Computed values

[ωB97M-V/SMD//B3LYP-D4] third intermediate in the aqueous cleavage of the Ge-N bond of GeF3-NHGe(OH)3 (a cluster model of the oxidised surface of a nitride of Ge) by F⁻, 3 further explicit waters, etchant at 1 mol/L, associative path; at this point: adduct: Wiberg bond index of the Ge–N bond to the leaving group = 0.46, q_IAO(central Ge) = 1.81 e, q_IAO(leaving N) = -0.89 e, Wiberg index of the Ge–O bond just formed = 0.58